Computed values

[r2SCAN+rVV10] film of Ir(111) on WSi2(001) (remark: this method failed its lab check): work of separation W_sep = 5.00 J/m², work of adhesion W_ad (at most 2γ_metal) = 5.00 J/m², wetting angle = 44 degrees
[r2SCAN+rVV10] rhombohedral PtTe(0001) with a hexagonal MoP(0001) overlayer: work of separation W_sep = 2.44 J/m², shortest interatomic distance across the interface = 2.61 Å, contact potential = -0.60 eV
[r2SCAN+rVV10] film of Cu3Au(111) on BeO(11−20) (remark: this method failed a lab check: a work of adhesion's change between two substrates): work of separation W_sep = 0.57 J/m², work of adhesion W_ad (at most 2γ_metal) = 0.57 J/m², wetting angle = 130 degrees
[r2SCAN+rVV10] trigonal PtS2(0001) with a cubic PbSe(100) overlayer: work of separation W_sep = 0.43 J/m², shortest interatomic distance across the interface = 3.33 Å, interface dipole = -0.63 eV